Computed values

Within DFT (PBEsol), BeZn3S4 [P3m1, trigonal] is found to have a c13 of 47.30 GPa, a c33 of 171.2 GPa, a c44 of 32.18 GPa, a Voigt-Reuss-Hill Poisson ratio ν_VRH of 0.300, an aggregate compressional wave velocity V_P of 5.860 km/s and a polycrystalline transverse sound velocity of 3.134 km/s.